{"compound": "Ba₂Ta₁₅O₃₂", "space_group": "R-3", "method": "r2SCAN", "mean Bader effective charge QB of Ba [e]": 1.70, "mean Bader effective charge QB of Ta [e]": 2.51, "mean Bader effective charge QB of O [e]": -1.28}